gas-phase dissociation Mo(NtBu)Cl2⁻ → Mo(NtBu)Cl⁻ + Cl; ωB97M-V//ωB97X-D3(BJ) (remark: not checked against measurements; a ground state's spin is unsure); D(0 K): 4.45 eV
amorphous phase of In-Ga-Zn-O with 5:1:6 cation stoichiometry, O atom (bonded to 2 In and 2 Zn; 2.73 Å from the defect) at an O vacancy holding one H (charge -1; as H on metal; the missing O was bonded to 2 In and 2 Zn; nearest metals Zn at 1.8 Å, In at 2.0 Å, Zn at 2.3 Å, In at 2.7 Å and In at 3.7 Å); LAK on r²SCAN geometries (remark: such values missed their lab check; a learned potential made the glass; it may ionize in a larger cell; metals trap two of the electrons, and in HSE06 such forms are almost never as stable as charge +1); C_Q(¹⁷O): -1.71 MHz
CuAl2 [I4/mcm, #140], vacancy-assisted chromium migration, replacing aluminum, paired with a vacancy on the Al sublattice, rich limits from elemental solids or vacancy formation energy falling to zero, secondary compounds ignored; PBEsol on r²SCAN geometries (remark: the same calculation in r2SCAN missed its lab check; an upper bound; diffusion in real samples may be far faster); activation energy of diffusion with equilibrium vacancies, Cu-rich: 1.88 eV; activation energy of diffusion with equilibrium vacancies, Al-rich: 2.14 eV
the gas-phase dissociation OsO → Os + O; B2GP-PLYP-D3(BJ)//ωB97X-D3(BJ) (remark: not checked against measurements; a ground state's spin is unsure; lacks the spin-orbit correction); BDE at 0 K: 5.13 eV